| Crystal | Space group | System | Theory | Remark | Result |
|---|---|---|---|---|---|
| Cu3Au-type ScPt₃ | - | r2SCAN-relaxed structure | r2SCAN + spin-orbit coupling + Boltzmann transport with a constant relaxation time | the same calculation in r2SCAN missed its lab check on Hall coefficients for a constant mean free path | initial slope dρ_H/dB of the ordinary Hall resistivity at 295 K (negative if electron-like) 2.12 ×10⁻¹⁰ m³/C |
| CsCl-type LiHg | - | r2SCAN-relaxed structure | r2SCAN + spin-orbit coupling + Boltzmann transport with a constant mean free path | the same calculation in r2SCAN missed its lab check | initial slope dρ_H/dB of the ordinary Hall resistivity at 295 K (negative if electron-like) -0.456 ×10⁻¹⁰ m³/C |
| niobium silicide (Nb₃Si) | No. 82 | r2SCAN-relaxed structure | PBEsol + Boltzmann transport with a constant relaxation time | the same calculation in r2SCAN missed its lab check on Hall coefficients for a constant mean free path; a component's sign depends on the scattering that is assumed | 295 K ordinary Hall coeff. (low field, B along a, − for electrons, + for holes) -2.24 ×10⁻¹⁰ m³/C; initial slope dρ_H/dB of the ordinary Hall resistivity at 295 K for B ∥ c (negative if electron-like) 2.73 ×10⁻¹⁰ m³/C; orientation-averaged normal Hall coefficient at 295 K (low field, negative for n-type conduction) -0.587 ×10⁻¹⁰ m³/C |
| NiHg₄ intermetallic | No. 229 | r2SCAN-relaxed structure | HSE06 + Boltzmann transport with a constant relaxation time | the same calculation in r2SCAN missed its lab check on Hall coefficients for a constant mean free path | initial slope dρ_H/dB of the ordinary Hall resistivity at 295 K (negative if electron-like) -0.032 ×10⁻¹⁰ m³/C |